1. TiCuAl2 (R-3m), (11-20) surface, 5.6 Å film: DFT-r2SCAN mean distance to the nearest neighbour 2.549 Å, distance between the film's outermost nuclei 4.249 Å, shortest distance between two atoms 2.439 Å
2. In7GaAs5Sb3 (R3m), neutral In-on-As antisite (site 2 of 5), 48-atom cell, from the pure elements: DFT (LDA) (remark: doubtful: it includes the strain energy of another functional's geometry) formation energy 1.66 eV
3. LaPdZn2Si (Imm2), In-on-Si substitution, 20% In: DFT-r2SCAN density of states within about 0.4 eV of the Fermi level 0.480 states/eV per atom
4. Rh2NiAl4 (R-3m), (11-20) slab, 10.3 Å film: HSEsol work function 4.82 eV
5. ZnIn2VO6 (P1), N substituting for O (site 3 of 6), 1 in 18: DFT-PBEsol net spin moment of the cell 2 μB, largest spin moment on one atom 0.716 μB
6. HfTaSe2Te2 (P2/m): HSE06+D3(BJ) (remark: doubtful: it includes the strain energy of another functional's geometry) formation energy -0.90 eV/atom
7. IrCoCu2Al6 (P3m1), Pt substituting for Ir, 1 in 4: DFT-PBEsol substitution energy -0.36 eV
8. MoCuAl4 (P4/mmm), (101) slab, 13.5 Å film: vdW-DF3-opt1 calculated band gap 0.00 eV